DFT results

1. CsLaNF(11-20) surface in R3m, 7.7 Å film: RPBE ionization potential 1.3 eV